Computed values

We ran r2SCAN+rVV10 on (Mg, Mo)-codoped t-HfO2 (P42/nmc) with dopants on 3.12% and 3.12% of cation sites, respectively (stress-free, Hf30MgMoO64 SQS supercell, one configuration) (remark: the cell is held, and may deform if free) and found that its effective polar phonon wavenumber is 178 cm^-1.